DFT results

According to r2SCAN shifted to the HSE06 gap, BaY2Ge3O10 (P21/m) has a direct absorption onset at α = 1 μm⁻¹ of 5.69 eV, a calculated absorption onset energy minus bandgap of 0.18 eV, a direct absorption onset at α = 10 μm⁻¹ of 6.63 eV, a direct-transition absorption coefficient α(589 nm) of 0.00 per μm and a theoretical maximum power conversion efficiency of a 0.5 μm thick solar cell from direct absorption of 0.0 %.